Simulation summary

Compound  Space group  Case  Functional  Remark  Result
pre-reactive complex for gas-phase ligand exchange between PtF6 and TiCl4 to form PtClF5 and TiCl3F  -  triplet  ωB97M-V//ωB97X-D3(BJ)  not checked against measurements; strong spin-orbit coupling is left out  enthalpy relative to the separated reactants at 298 K -166.5 kJ/mol
AlN  -  zinc–zirconium complex (Zn_Al–Zr_Al), charge -1, spin 1/2, about Cs symmetry, nucleus: Al with 4 N at 1.82 to 1.90 Å, 3.14 Å from the atom with the most spin, mean of 2 alike  r2SCAN on HSE06 geometries  -  ²⁷Al C_Q 3.61 MHz; spin density integrated over the atom's Voronoi cell 0.006 electrons
V2AlC  P63/mmc  interstitial Fe  RPBE on r2SCAN geometries  not checked against measurements  dissolution energy of Fe, referenced to bulk Fe 2.81 eV
pre-reactive complex for gas-phase ligand exchange between In(CH3)F2 and Al(CH3)3 to form In(CH3)2F and Al(CH3)2F  -  singlet  PW6B95-D3(BJ)//ωB97X-D3(BJ)  not checked against measurements  enthalpy relative to the separated reactants at 298 K -27.5 kJ/mol
product complex of the gas-phase reaction Hf(CH3)2Cp2 + SiH(NH2)3 → HfH(CH3)2Cp + Si(NH2)3(cyclo[CHCHCHCHCH])  -  singlet; second reactant: a molecular model of a hydride on nitride; surface modeled: silicon nitride  PBE0-D3(BJ)//ωB97X-D3(BJ)  not checked against measurements  enthalpy relative to the separated reactants at 298 K 75.3 kJ/mol
pristine (001) facet of C54-type TiSi2  -  N atom (bonded to 2 C and Ta) of intact adsorbed Ta(NtBu)(NEt2)3, coverage 0.64 per nm²  RPBE ΔSCF on r2SCAN+rVV10 geometries  its lab check passed, but had no case like this; the thin slab distorts; the surface is metastable, as it has a lower form; partly dissociated, with a bond stretched by over 18%; at best metastable, as a reacted form is lower; a bond of the surface opens; a charge-transfer final state, so the main line may lie higher  N 1s core-level binding energy relative to E_F (calibrated against one experimental peak) 397.98 eV
the aqueous cleavage of the Si-O bond of Si(OH)3-OC(O)CH3 (a cluster model of deposited SiO2) by water  -  3 further explicit waters, in pure water, associative path  r2SCAN-D4/SMD//B3LYP-D4  this method missed its lab check; no saddle was found, so a constrained structure stands in for it  ΔG(TS2, Si–O cleavage + H transfer) vs. separated reactants at 25 °C 30.4 kJ/mol
Al(C2H5)3 on Al-precovered (17.2 nm⁻²), Al-terminated Al3Ta(110)  -  1.4 nm² cell  rev-vdW-DF2  -  sum of net atomic Bader charges over the adsorbate -0.20 e; Δφ on adsorption 0.06 eV; harmonic ν_max of the adsorbate 2985 cm⁻¹
β-Ga2O3  C2/m  F on O's site next to Fe on Ga's site, charge 0, spin 2, on the O site with 3 Ga at a mean 1.91 Å and the Ga site with 6 O at a mean 2.00 Å, about C1 symmetry, nucleus: O with 2 Ga at 1.81 to 1.82 Å and 1 Fe at 1.98 Å, 1.98 Å from the atom with the most spin  DFT-HSE06  -  p-orbital spin population in the atom's PAW sphere 0.032 electrons
Zn_i point defect near the interface of a-Al2O3 on a-InGaZn4O7  -  0.7 Å into the amorphous Al2O3 from interface 1, bonded to 4 O at charge +2  DFT-HSE06  one site in one model  M_tot (spin) for charge state +2 0.00 μB; d(Zn–O), shortest bond of the Zn atom, q = +2 1.912 angstrom; q_IAO(Zn), charge state +2 1.53 e
Si  -  sulfur–antimony complex (S_Si–Sb_Si), in its lowest form at each charge  DD-r2SCAN  -  relaxation volume of the defect with charge 0 9.9 Å3; dE_f/dε for biaxial strain in the (001) plane, tension positive, q = 0 -77 meV/%; strain derivative of the defect formation energy for uniaxial stress along [110] (tensile strain positive), charge state 0, minimum over defect orientations -71 meV/%; rate of change of the formation energy with uniaxial-stress tensile strain along [110], q = 0, highest value over orientations -1 meV/%
polar orthorhombic (Pca21) HfO2 with Ba on 3.12% of the cation sites and W on 3.12% of the cation sites  -  stress-free, one quasi-random Hf30BaWO64 cell  DFT (LDA)  not checked against measurements  cell parameter a 5.201 angstrom; lattice parameter b 5.004 angstrom; c lattice parameter 5.024 angstrom
amorphous InGaZnO4 (cooled at 3 K/ps)  -  Zn atom (bonded to 4 O; 2.89 Å from the defect) at an O vacancy (charge +2; the missing O was bonded to 1 In and 1 Ga; nearest metals In at 2.3 Å, Zn at 2.9 Å, Ga at 3.1 Å, In at 3.2 Å and In at 3.3 Å)  DFT-r2SCAN  not checked against measurements; a learned potential made the glass; includes a lasting rearrangement of the glass; without the cell's charged background, about 0.2 eV higher per unit of positive charge; with the core hole its sign may differ  initial-state ΔBE(Zn 1s) vs. the Zn mean in the defect-free film 0.25 eV; initial-state ΔBE(Zn 1s) vs. the same atom without the defect 0.23 eV
Ta cluster of 4 atoms on β-Si3N4(10-10) carrying 4.5 NH2/nm² and 4.5 NH/nm²  -  unreacted with the surface  HSE06+D3(BJ)//r2SCAN+rVV10  the same calculation in r2SCAN+rVV10 missed its lab check; may include a change of the surface itself; rests on an intact structure that is metastable against reacting with the surface; the flat form isn't level  energy of the non-flat (heaped or upright) geometry referenced to the flat-lying geometry -1.30 eV
solid V2(OiPr)8  -  molecular crystal, space group P-1, 1 formula unit per primitive cell  rev-vdW-DF2  -  volumetric mass density 1.206 g cm⁻³; wavenumber of the lowest-lying optical phonon at the Brillouin zone center 28 cm⁻¹
MgO  -  gallium–titanium complex (Ga_Mg–Ti_Mg), charge -1, spin 1, about C2v symmetry, nucleus: Mg with 6 O at 2.10 to 2.15 Å, 2.87 Å from the atom with the most spin, mean of 4 alike  PBEsol on HSE06 geometries  the isotropic part lacks core polarization  A_iso(²⁵Mg) -0.04 MHz; anisotropic ²⁵Mg hyperfine coupling constant b (A∥ = a + 2b) -0.26 MHz